DFT results

crystal & space group & system & functional & result \\
\hline
CoNi$_{2}$Ga$_{2}$Ge & Ama2, no. 40 & - & DFT (r2SCAN) & bulk elastic modulus 157 GPa \\
Ca$_{4}$SbBr$_{5}$ & P2/m, no. 10 & - & hybrid DFT (HSE06) & calculated band gap 2.08 eV \\
Li$_{2}$MgCdP$_{2}$ & P$\bar{4}$m2, no. 115 & - & DFT (r2SCAN) & atomic volume 18.4 A^3/atom \\
NaScSe$_{2}$ & R$\bar{3}$m, no. 166 & carriers: electrons, per-atom: 0.1 & DFT (r2SCAN) & SC transition temperature (r2SCAN, electron-doped, 0.1 e⁻/atom) 0.0 K; T$_{c}$ (anisotropic, r2SCAN, 0.1 e⁻/atom doping) 0.0 K; electron-phonon coupling strength calculated with r2SCAN for 0.1 added electrons per atom 0.20; logarithmic average phonon frequency ω$_{log}$ at a doping of 0.1 electrons per atom in r2SCAN 17.4 meV \\